{"formula": "Cu₃Pt/Cu(111) at 150 °C", "xc": "RPBE harmonic vibrations", "stretching frequency ν(C–O) for top-site CO [cm⁻¹]": 2048}